When KNa3OBr2 (space group Immm) is calculated with MACE-MPA-0 (machine-learned potential) (remark: doubtful: the cell and its end members may not have kept one structure), the mixing enthalpy with respect to I4/mmm K4OBr2 and I4/mmm Na4OBr2 is 45.12 meV atom⁻¹.